Computed values

1. melt-quenched amorphous InGaZnO4 (quench rate 3 K/ps), O atom (bonded to 2 Ga and 1 Zn; 2.69 Å from the defect) at an O vacancy (charge +2; the missing O was bonded to 1 In, 1 Ga and 2 Zn; nearest metals Zn at 2.1 Å, Zn at 2.2 Å, Ga at 2.2 Å, In at 2.3 Å and Ga at 2.9 Å): r2SCAN (remark: such values missed their lab check; a learned potential made the glass) electric quadrupole coupling constant C_Q of the O-17 nucleus 5.00 MHz, asymmetry ηQ of the quadrupole coupling tensor 0.56